Calculations on In2MoO6 (P4_2/mnm, no. 136) with r2SCAN meta-GGA yield an elastic shear modulus of 74.3 GPa, a Young modulus of 197 GPa, a Poisson's ratio ν of 0.33, a mass density of 6.33 g/cm3, an incompressibility K of 187 GPa and a universal anisotropy index A^U of 1.9.
With r2SCAN meta-GGA, we obtain for L12 CuNi3 a principal EFG component Vzz at the Ni site of 1.58 ×10²¹ V/m², an EFG asymmetry (Ni) of 0.00, a magnitude of e²qQ/h at the Ni site of 6.20 MHz, a highest Ni NQR frequency of 3.10 MHz and a principal EFG component Vzz at the Cu site of 0.00 ×10²¹ V/m².
With r2SCAN meta-GGA, we obtain for YHfRh (Imma) an Im ε_inter at ħω = 0.5 eV of 55, an Im ε_inter at ħω = 0.75 eV of 40, an Im ε_inter at ħω = 1 eV of 32, an Im ε_inter at ħω = 1.25 eV of 25, an Im ε_inter at ħω = 1.5 eV of 21 and an Im ε_inter at ħω = 2 eV of 21.
Calculations on CaCeCl6In (P-31c, no. 163) with r2SCAN+U yield a magnetization M of 0.11 μB per atom.
Calculations on AlCa2O6Rh (P2_1/c, no. 14) with r2SCAN meta-GGA yield a Bader partial charge averaged over Ca sites of 1.60 e, a Bader partial charge averaged over Al sites of 2.60 e, a Bader partial charge averaged over Rh sites of 1.80 e and a Bader partial charge averaged over O sites of -1.27 e.
With r2SCAN+rVV10, we obtain for CLa6P2S3 (C2/m, no. 12) an elastic shear modulus of 48.5 GPa, a Young modulus of 122 GPa, a Poisson's ratio ν of 0.26, a mass density of 5.44 g/cm3, an incompressibility K of 84.1 GPa and a universal anisotropy index A^U of 0.91.
Calculations on AgCa2Pt4Sb3 (P-4m2, no. 115) with r2SCAN meta-GGA yield a free-carrier plasma energy without interband screening of 4.40 eV, a minimum unscreened plasma energy over polarizations of 3.73 eV, a position of the lowest plasmon resonance of 13.21 eV, a plasmonic FOM (−Re ε/Im ε) at 633 nm of 0.22, a solar absorptance αs (opaque) of 45 % and a VLT (10 nm film) of 39 %.
Calculations on InRh5Y6 (Immm, no. 71) with r2SCAN meta-GGA yield an In 5p orbital occupancy per atom of 2.3 and an occupied In 5p band centre relative to EF of -2.35 eV.
With r2SCAN+rVV10, we obtain for Cl6CuLiSn2 (R3, no. 146) an average volume per atom of 24.4 Å^3/atom.
With r2SCAN+rVV10, we obtain for Br6Cs2NaZr (Fm-3m, no. 225) an electron effective mass for density of states calculations of 5.9 m0, an electron effective density of states (Nc) at 300 K of 3.6e+20 cm^-3, an energy offset of the next same-spin conduction band of 0.00 eV, an effective mass (holes) of 6.2 m0, a density of states effective mass of holes of 5.2 m0 and an effective DOS Nv (T = 300 K) of 3e+20 cm^-3.
Calculations on AgLa6Te8 (R-3, no. 148) with r2SCAN+rVV10 yield a magnetic moment on the lanthanum atom of 0.05 μB.
With r2SCAN meta-GGA, we obtain for MgZr2Pd9 (P4/mmm) a principal EFG component Vzz at the Mg site of 0.15 ×10²¹ V/m², an EFG asymmetry (Mg) of 0.00, a magnitude of e²qQ/h at the Mg site of 0.706 MHz, a highest Mg NQR frequency of 0.212 MHz, a principal EFG component Vzz at the Zr site of -0.19 ×10²¹ V/m² and an EFG asymmetry (Zr) of 0.00.